Computed values

| crystal | space group | case | functional | remark | result |
|---|---|---|---|---|---|
| NbPtGe | P-6m2 | - | SevenNet-l3i5 (machine-learned potential) | - | bulk elastic modulus 182 GPa |
| Ru3Co4Cu | Cm | - | PET-OMat-S (machine-learned potential) | - | cell volume per atom 12.2 Å^3/atom |
| IrCu | C2/m | (010) surface, 8.0 Å film | r2SCAN meta-GGA | - | N(E) within ~0.2 eV of E_F 0.944 states/eV per atom |
| stannite Cu2HgSiTe4 | I-42m | Mn substituting for Hg, 1 in 4 | r2SCAN meta-GGA | - | total spin moment m_s of the cell 5 μ_B; largest atomic spin magnetic moment 4.507 μ_B |
| K2SnBr4 | C2/m | (1 0 0) surface, t_film = 12.4 Å | HSEsol | - | ionization energy 6.85 eV |
| Ti3Cu2Al | P4/mmm | point defect V(Al)^{0}, 24-site supercell | r2SCAN meta-GGA | - | N(E) within ~0.4 eV of E_F 1.165 states/eV per atom |
| Sc4SnBiN2 | P-6m2 | point defect C(N), substituted fraction x = 1/8 | r2SCAN meta-GGA | - | unit-cell edge length a 3.349 angstrom; length of lattice vector c 14.38 angstrom; average distance from the dopant site to its 6 nearest neighbors 2.270 angstrom; relative change in volume per atom 0.709 % |
| AcCuTeO6 | P312 | (11-20) surface, t_film = 10.4 Å | HSE06 hybrid DFT | - | net magnetization 0.11 μB/atom |
| orthorhombic SrSnO3 | Pnma | point defect Na(Sr), substituted fraction x = 1/8 | PBEsol+D3 | doubtful: it includes the strain energy of another functional's geometry | ΔE_sub 5.11 eV |
| Sc6O3N2 | C2/m | - | r2SCAN meta-GGA | - | average distance between N and its 6 nearest neighbours 2.201 angstrom; average distance between O and its 6 nearest neighbours 2.246 angstrom |
| Pt4Sn | I4/m | (1 1 0) surface, t_film = 8.9 Å | r2SCAN+SOC | doubtful: it includes the strain energy of another functional's geometry | surface energy per unit area 1.77 J/m² |
| MoNi2 | Cmcm | (0 0 1) surface, t_film = 10.4 Å | DFT (PBEsol) | - | workfunction 5.06 eV |